DFT results

RPBE ΔSCF on r2SCAN+rVV10 geometries run on pristine RuAl (110) facet, C atom (in C2H5N; bonded to 3 H and N) of reacted Ta(NMe2)5 (split into C8H24N4Ta (on Al and Ru), C2H5N (on Al and Ru) and H (on Ru)), at a coverage of 1.00/nm² (remark: not checked against measurements; other products may be lower) finished: C 1s binding energy plus the adsorbate-free surface's work function, minus the 1s binding energy of C bonded to 3 H and N in gas-phase Ta(NMe2)5 = -0.29 eV
PBEsol ΔSCF on r2SCAN+rVV10 geometries run on amorphous InGaZnO4 bearing 6.9 OH groups per square nanometer, C atom (in C6H18N3Ta; bonded to 3 H and N; one of 6 alike) of the adsorbed product of the step O-H* + O-Ta(NMe2)4* → (O)2Ta(NMe2)3* + HNMe2 (earlier: Ta(NMe2)5 binds at O-H and loses NMe2 as HNMe2), at a coverage of 0.86/nm² (remark: not checked against measurements; one small patch, and a learned potential made the glass; the surface is metastable, as it has a lower form; the product may have lower forms) finished: C 1s core-level shift vs. C bonded to 3 H and N in gas-phase Ta(NMe2)5 = 0.28 eV
r2SCAN ΔSCF on r2SCAN+rVV10 geometries run on (OH + H)/Si(100)-(2×1) (one pair per dimer, all OH on one side of the row), C atom (bonded to 3 H and B; one of 3 alike) of intact adsorbed BMe3, at a coverage of 0.85/nm² (remark: not checked against measurements; the surface is metastable, as it has a lower form) finished: core-level C 1s binding-energy shift (relative to C bonded to 3 H and B in gaseous BMe3) = -2.34 eV, initial-state part of the C 1s shift (relative to C bonded to 3 H and B in gaseous BMe3) = -0.64 eV, final-state (screening) part of the C 1s shift (relative to C bonded to 3 H and B in gaseous BMe3) = -1.70 eV
HSE06 ΔSCF on r2SCAN+rVV10 geometries run on α-cristobalite SiO2(101) with 4.9 single silanols per nm², C atom (in C6H18HfMgN3O; bonded to 3 H and N; one of 6 alike) of the adsorbed product of the step Mg-O-H* + Hf(NMe2)4 → Mg-O-Hf(NMe2)3* + HNMe2 (earlier: MgCp2 binds at O-H and loses Cp as CpH, then H2O replaces the grafted group's Cp with OH, releasing CpH), coverage 0.61 per nm² (remark: not checked against measurements; the product may have lower forms) finished: core-level shift of C 1s, referenced to C bonded to 3 H and N in isolated Hf(NMe2)4, mean of 8 such atoms = 0.54 eV
r2SCAN ΔSCF on r2SCAN+rVV10 geometries run on bixbyite-phase In2O3(111) after hydroxylation, with 3.4 OH/nm² in bridging positions, C atom (in C3H9Si; bonded to 3 H and Si; one of 3 alike) of reacted SiMe3Cl (split into C3H9Si (on O) and Cl (on In)), at a coverage of 0.56/nm² (remark: not checked against measurements; other products may be lower) finished: ΔE_B(C 1s) relative to C bound to one Si and 3 H in gaseous (CH3)3SiCl = -2.27 eV, initial-state contribution to the C 1s core-level binding-energy shift relative to C bonded to 3 H and Si in gaseous SiMe3Cl = -1.27 eV, final-state (screening) part of the C 1s shift relative to C bonded to 3 H and Si in gaseous SiMe3Cl = -1.00 eV
HSE06 ΔSCF on r2SCAN geometries run on monoclinic ZrO2 in P21/c, C-for-O substitution adjacent to a C-for-O substitution, charge 0, on the O site with 4 Zr at 2.15 to 2.27 Å and the O site with 3 Zr at 2.05 to 2.16 Å, atom: C with 1 C at 1.37 Å and 3 Zr at 2.19 to 2.42 Å, part of the defect (remark: such values missed their lab check) finished: C 1s core-level binding energy shift relative to interstitial C in charge state +4 = -9.46 eV
r2SCAN ΔSCF on r2SCAN+rVV10 geometries run on bare, unpassivated (101) surface of the anatase polymorph of TiO2, C atom (bonded to 2 F and 2 C; one of 4 alike) of intact adsorbed octafluorocyclobutane, at a coverage of 0.86/nm² (remark: not checked against measurements) finished: core-level C 1s binding-energy shift (relative to C bonded to 2 F and 2 C in gaseous C4F8) = -0.71 eV, initial-state part of the C 1s shift (relative to C bonded to 2 F and 2 C in gaseous C4F8) = 0.30 eV, final-state (screening) part of the C 1s shift (relative to C bonded to 2 F and 2 C in gaseous C4F8) = -1.01 eV
RPBE ΔSCF on r2SCAN+rVV10 geometries run on bare Ti(0001) surface, C atom (in CH3O; bonded to 3 H and O) of reacted MeOH (split into CH3O (on Ti) and H (on Ti)), at a coverage of 0.84/nm² (remark: not checked against measurements; other products may be lower) finished: core-level C 1s binding-energy shift (relative to C bonded to 3 H and O in gaseous MeOH, after adding the adsorbate-free surface's work function) = -1.74 eV
PBEsol ΔSCF on r2SCAN+rVV10 geometries run on amorphous Ta2O5 bearing 4.7 OH groups per square nanometer, C atom (in C6H15O3Ti; bonded to H, O and 2 C; one of 2 alike) of the adsorbed product of the step O-Ti(OiPr)3* + H2O → O-Ti(OH)(OiPr)2* + iPrOH (earlier: Ti(OiPr)4 binds at O-H and loses OiPr as iPrOH), at a coverage of 0.79/nm² (remark: not checked against measurements; one small patch, and a learned potential made the glass; the surface is metastable, as it has a lower form; the product may have lower forms) finished: core-level C 1s binding-energy shift (relative to C bonded to H, O and 2 C in gaseous Ti(OiPr)4) = -0.95 eV
r2SCAN ΔSCF on r2SCAN+rVV10 geometries run on bare W(110) surface, C atom (bonded to H, O and C, and to 2 W of the surface) of intact adsorbed butanal, at a coverage of 0.88/nm² (remark: not checked against measurements) finished: core-level C 1s binding-energy shift (relative to C bonded to H, O and C in gaseous butanal, after adding the adsorbate-free surface's work function) = -3.00 eV, initial-state part of the C 1s shift (relative to C bonded to H, O and C in gaseous butanal, after adding the adsorbate-free surface's work function) = 0.99 eV, final-state (screening) part of the C 1s shift (relative to C bonded to H, O and C in gaseous butanal, after adding the adsorbate-free surface's work function) = -3.99 eV
r2SCAN ΔSCF on r2SCAN+rVV10 geometries run on bare (010)-oriented β-Ga2O3 surface, C atom (in C2H6N; bonded to 3 H and N; one of 2 alike) of the adsorbed product of the step Hf(NMe2)4 → Hf(NMe2)3* + NMe2*, at a coverage of 0.73/nm² (remark: not checked against measurements; the surface is metastable, as it has a lower form; the product may have lower forms) finished: core-level shift of C 1s, referenced to C bonded to 3 H and N in isolated Hf(NMe2)4, mean of 8 such atoms = 0.29 eV, initial-state component of the C 1s core-level shift (CLS) with respect to C bonded to 3 H and N in the free Hf(NMe2)4 molecule, averaged over the 8 such atoms = 1.32 eV, final-state (screening) contribution to the C 1s core-level shift relative to C bonded to 3 H and N in gaseous Hf(NMe2)4, a mean over 8 such atoms = -1.03 eV
r2SCAN ΔSCF on r2SCAN+rVV10 geometries run on bare Si0.5Ge0.5(100), with buckled dimers (p(2×2)), C atom (bonded to O and 2 C, and to Ge of the surface) of intact adsorbed acetylacetone (enol), coverage 0.82 per nm² (remark: not checked against measurements; one random arrangement of the alloy) finished: C 1s XPS chemical shift with respect to the C atom of gaseous acetylacetone that is bonded to O and 2 C and lies 1.25, 1.43 and 1.50 Å from its non-hydrogen neighbours = -2.36 eV, initial-state part of the C 1s shift (relative to C bonded to O and 2 C in gaseous Hacac, 1.25, 1.43 and 1.50 Å from its heavy neighbours) = 0.21 eV, final-state (screening) part of the C 1s shift (relative to C bonded to O and 2 C in gaseous Hacac, 1.25, 1.43 and 1.50 Å from its heavy neighbours) = -2.57 eV
r2SCAN ΔSCF on r2SCAN+rVV10 geometries run on bare bixbyite Y2O3(111), C atom (in C2H5O; bonded to 2 H, O and C) of reacted EtOH (split into C2H5O (on Y) and H (on O)), coverage 0.52 per nm² (remark: not checked against measurements; other products may be lower) finished: shift in C 1s binding energy relative to C bonded to 2 H, O and C in gas-phase ethanol = -1.07 eV, initial-state part of the C 1s shift (relative to C bonded to 2 H, O and C in gaseous EtOH) = 0.32 eV, final-state (screening) part of the C 1s shift (relative to C bonded to 2 H, O and C in gaseous EtOH) = -1.39 eV
PBEsol ΔSCF on r2SCAN+rVV10 geometries run on Ru(0001) surface with a monolayer of hydrogen adsorbed at fcc hollow sites, C atom (in C8H22N2Si; bonded to 3 H and C; C-C 1.53 Å) of reacted SiH2(NHtBu)2 (turned into C8H23N2Si (with H from the slab, on Ru)), at a coverage of 0.63/nm² (remark: not checked against measurements; other products may be lower; the hole is probably overscreened in this small cell) finished: core-level C 1s binding-energy shift (relative to C bonded to 3 H and C in gaseous SiH2(NHtBu)2, after adding the adsorbate-free surface's work function) = -0.47 eV
PBEsol ΔSCF on r2SCAN+rVV10 geometries run on hydroxylated α-Al2O3(0001) slab carrying 15.3 bridging OH groups per square nanometer of surface, C atom (in a molecule with no bond to the surface; bonded to 2 O and C) of intact adsorbed EtCOOH, at a coverage of 0.73/nm² (remark: not checked against measurements; less sure, as electrons probably drifted into a level that the hole pulls down) finished: ΔE_B(C 1s) vs. CH3CH2COOH(g) (C atom bonded to 2 O atoms and to C) = -1.56 eV
HSE06 ΔSCF on r2SCAN+rVV10 geometries run on hydroxylated m-HfO2(-111) slab with 2.3 singly coordinated and 2.3 bridge-bonded OH groups per nm² of surface, C atom (in C5H5Hf; bonded to H, 2 C and Hf; one of 5 alike) of the adsorbed product of the step O-H* + (O)2Hf(C5H5)(NMe2)* → (O)3Hf(C5H5)* + HNMe2 (earlier: HfCp(NMe2)3 binds at O-H and loses NMe2 as HNMe2, then the grafted group loses NMe2 as HNMe2 to another O-H), at a coverage of 0.76/nm² (remark: not checked against measurements; the product may have lower forms) finished: C 1s binding energy shift relative to C bonded to H, 2 C and Hf in gas-phase HfCp(NMe2)3 = 0.20 eV
r2SCAN ΔSCF on r2SCAN+rVV10 geometries run on OH-terminated MgO(111) with a bridging OH density of 13.1 nm⁻², C atom (in C6H6N; bonded to H and 2 C; one of 5 alike) of the adsorbed product of the step OH* + aniline → NHPh* + H2O, at a coverage of 1.09/nm² (remark: not checked against measurements; the product may have lower forms) finished: core-level C 1s binding-energy shift (relative to C bonded to H and 2 C in gaseous aniline, C-C 1.39 to 1.40 Å) = -2.81 eV, initial-state part of the C 1s shift (relative to C bonded to H and 2 C in gaseous aniline, C-C 1.39 to 1.40 Å) = -1.67 eV, final-state (screening) part of the C 1s shift (relative to C bonded to H and 2 C in gaseous aniline, C-C 1.39 to 1.40 Å) = -1.14 eV
RPBE ΔSCF on r2SCAN+rVV10 geometries run on bare Co(0001), C atom (in C2H5N; bonded to 3 H and N) of the adsorbed product of the step NMe2* → MeN=CH2* + H* (earlier: NMe2 is adsorbed alone), coverage 1.19 per nm² (remark: not checked against measurements; the product may have lower forms) finished: core-level C 1s binding-energy shift (relative to C bonded to 3 H and N in gaseous HNMe2, after adding the adsorbate-free surface's work function) = -1.14 eV
HSE06 ΔSCF on r2SCAN+rVV10 geometries run on β-Si3N4(0001) slab terminated by 6.0 NH2 and 6.0 NH per square nanometer of surface, C atom (in a molecule with no bond to the surface; bonded to 2 H, N and C; C-N 1.46 Å, C-C 1.53 Å; one of 5 alike) of intact adsorbed Ta(NtBu)(NEt2)3, at a coverage of 0.67/nm² (remark: not checked against measurements) finished: core-level C 1s binding-energy shift (relative to C bonded to 2 H, N and C in gaseous Ta(NtBu)(NEt2)3, a mean over 6 such atoms) = -0.57 eV
PBEsol ΔSCF on HSE06 geometries run on SiO2 layer on the 4H-SiC(1-100) surface, C atom (bonded to 4 Si at 1.88 to 1.92 Å; 4.8 Å from the defect's centre; 1.0 Å into the 4H-SiC from the interface) at interstitial H (charge +1; 1.3 Å into the amorphous SiO2 from the interface) in a stack (remark: atoms' shifts narrowly missed their lab check; one small model of the interface) finished: ΔE_B(C 1s) relative to the mean E_B inside the 4H-SiC without the defect = 0.58 eV, carbon 1s chemical shift excluding final-state screening, referred to the average photoemission line inside the defect-free SiC (4H polytype) = 0.48 eV, core-hole screening component of the carbon 1s XPS shift from the mean peak position inside the 4H-SiC without the defect = 0.10 eV
r2SCAN ΔSCF on r2SCAN+rVV10 geometries run on bare Al(111) surface, C atom (in C8H13Pt; bonded to 3 H and Pt; one of 2 alike) of the adsorbed product of the step Pt(MeCp)Me3 → Pt(MeCp)Me2* + Me*, at a coverage of 0.91/nm² (remark: not checked against measurements; the product may have lower forms) finished: C 1s XPS chemical shift vs. C bonded to 3 H and Pt in gas-phase (MeCp)PtMe3 (adsorbate-free surface work function added) = -1.38 eV, initial-state part of the C 1s shift (relative to C bonded to 3 H and Pt in gaseous Pt(MeCp)Me3, after adding the adsorbate-free surface's work function) = 0.45 eV, final-state (screening) part of the C 1s shift (relative to C bonded to 3 H and Pt in gaseous Pt(MeCp)Me3, after adding the adsorbate-free surface's work function) = -1.83 eV
PBEsol ΔSCF on r2SCAN+rVV10 geometries run on pristine GaAs (110) facet, C atom (bonded to 3 H and C; one of 4 alike) of intact adsorbed Si(OEt)4, at a coverage of 0.74/nm² (remark: not checked against measurements) finished: C 1s chemical shift with respect to C bonded to 3 H and C in tetraethoxysilane vapor = -0.09 eV
RPBE ΔSCF on r2SCAN+rVV10 geometries run on bare Ir(111) surface, C atom (in C8H13Pt; bonded to H and 2 C, and to Ir of the surface; one of 2 alike) of the adsorbed product of the step Pt(MeCp)Me3 → Pt(MeCp)Me2* + Me*, at a coverage of 0.98/nm² (remark: not checked against measurements; the product may have lower forms) finished: core-level C 1s binding-energy shift (relative to C bonded to H, 2 C and Pt in gaseous Pt(MeCp)Me3, C-C 1.43 Å, C-Pt 2.33 Å, after adding the adsorbate-free surface's work function) = -0.87 eV
r2SCAN ΔSCF on r2SCAN+rVV10 geometries run on clean NiSi(010) (Pnma setting, b the shortest axis), C atom (bonded to 2 H, O and C; one of 4 alike) of intact adsorbed Si(OEt)4, at a coverage of 0.44/nm² (remark: not checked against measurements; the thin slab distorts; the surface is metastable, as it has a lower form) finished: core-level C 1s binding-energy shift (relative to C bonded to 2 H, O and C in gaseous Si(OEt)4, after adding the adsorbate-free surface's work function) = 0.08 eV, initial-state part of the C 1s shift (relative to C bonded to 2 H, O and C in gaseous Si(OEt)4, after adding the adsorbate-free surface's work function) = 2.01 eV, final-state (screening) part of the C 1s shift (relative to C bonded to 2 H, O and C in gaseous Si(OEt)4, after adding the adsorbate-free surface's work function) = -1.93 eV
PBEsol ΔSCF on r2SCAN+rVV10 geometries run on TaN(100) (cubic, clean, distorted), C atom (bonded to 3 H and O) of intact adsorbed SiMe3(OMe), at a coverage of 0.65/nm² (remark: not checked against measurements; the thin slab distorts; the surface is metastable, as it has a lower form; the slab is probably too thin, so it may be 0.4 eV off; at best metastable, as a reacted form is lower) finished: core-level C 1s binding-energy shift (relative to C bonded to 3 H and O in gaseous SiMe3(OMe), after adding the adsorbate-free surface's work function) = -1.25 eV
PBEsol ΔSCF on r2SCAN+rVV10 geometries run on pristine Cu2O (111) facet, C atom (bonded to 3 H and C) of intact adsorbed EtSH, at a coverage of 0.81/nm² (remark: not checked against measurements; another termination may be more stable; the surface is metastable, as it has a lower form) finished: C 1s core-level shift (CLS) with respect to carbon bonded to 3 H and one C in the free ethanethiol molecule = -0.53 eV
r2SCAN ΔSCF run on amorphous HfO2 film with Ti3AlC(001) top and bottom electrodes, C atom (bonded to 6 Ti at 2.07 to 2.12 Å; 2.9 Å from the defect's centre; 2.0 Å into the electrode from the electrode's outer plane) at interstitial H (4.0 Å into the electrode from the electrode's outer plane) in a stack (remark: atoms' shifts narrowly missed their lab check; one small model of the interface; the stack's own moments are left out) finished: E_B(C 1s, with defect) − E_B(C 1s, same atom without defect) = 0.03 eV
r2SCAN ΔSCF on r2SCAN+rVV10 geometries run on Mo(110), with half a layer of O in threefold hollows (2×1), C atom (in C11H19O2; bonded to H and 2 C) of reacted 2,2,6,6-tetramethyl-3,5-heptanedione (enol) (split into C11H19O2 (on Mo) and H (on O)), coverage 0.55 per nm² (remark: not checked against measurements; other products may be lower) finished: core-level C 1s binding-energy shift (relative to C bonded to H and 2 C in gaseous Hthd, after adding the adsorbate-free surface's work function) = -0.59 eV, initial-state part of the C 1s shift (relative to C bonded to H and 2 C in gaseous Hthd, after adding the adsorbate-free surface's work function) = 1.64 eV, final-state (screening) part of the C 1s shift (relative to C bonded to H and 2 C in gaseous Hthd, after adding the adsorbate-free surface's work function) = -2.23 eV
PBEsol ΔSCF on r2SCAN+rVV10 geometries run on pristine AlN (10-10) facet, C atom (in C4H12N2Sn; bonded to 3 H and N; C-N 1.44 Å; one of 2 alike) of reacted Sn(NMe2)4 (split into C4H12N2Sn (on Al and N), C2H6N (on Al and N) and C2H6N (on Al)), at a coverage of 0.59/nm² (remark: not checked against measurements; other products may be lower) finished: ΔE_B(C 1s) vs. gas-phase Sn[N(CH3)2]4 (C bonded to 3 H and N) = -1.25 eV
PBEsol ΔSCF on r2SCAN+rVV10 geometries run on Pt(111), with a quarter layer of O in fcc hollows (2×2), C atom (in C9H9O3Ru; bonded to O and Ru, and to Pt of the surface; C-O 1.17 Å, C-Ru 2.00 Å, C-surface Pt 2.04 Å) of the adsorbed product of the step Ru(dmbd)(CO)3 → C9H9O3Ru* + H* (Ru(dmbd)(CO)3 dissociates at a C-H bond of one of the diene's methyls; dmbd = 2,3-dimethylbutadiene), coverage 0.94 per nm² (remark: not checked against measurements; the program warned about the relaxation's electronic state; the product may have lower forms) finished: chemical shift ΔE_b of the C 1s photoelectron line, aligned to vacuum by adding the pre-adsorption work function and referred to C attached to O and Ru in gas-phase Ru(dmbd)(CO)3 = -0.94 eV
r2SCAN ΔSCF on r2SCAN+rVV10 geometries run on bare Ta(110) surface, C atom (bonded to H and 2 C, and to 2 Ta of the surface; C-C 1.50 Å, C-surface Ta 2.37 to 2.45 Å) of intact adsorbed pyridine, at a coverage of 0.81/nm² (remark: not checked against measurements) finished: core-level C 1s binding-energy shift (relative to C bonded to H and 2 C in gaseous pyridine, 1.39 and 1.39 Å from its heavy neighbours, after adding the adsorbate-free surface's work function) = -1.67 eV, initial-state part of the C 1s shift (relative to C bonded to H and 2 C in gaseous pyridine, 1.39 and 1.39 Å from its heavy neighbours, after adding the adsorbate-free surface's work function) = 1.34 eV, final-state (screening) part of the C 1s shift (relative to C bonded to H and 2 C in gaseous pyridine, 1.39 and 1.39 Å from its heavy neighbours, after adding the adsorbate-free surface's work function) = -3.01 eV
RPBE ΔSCF on r2SCAN+rVV10 geometries run on bare Cu(111) surface, C atom (bonded to H and 2 C, and to Cu of the surface; one of 3 alike) of intact adsorbed (1,3-cyclohexadiene)(methylcyclopentadienyl)iridium, at a coverage of 0.67/nm² (remark: not checked against measurements; partly dissociated, with a bond stretched by over 18%) finished: core-level C 1s binding-energy shift (relative to C bonded to H, 2 C and Ir in gaseous Ir(MeCp)(chd), a mean over 3 such atoms, after adding the adsorbate-free surface's work function) = -1.45 eV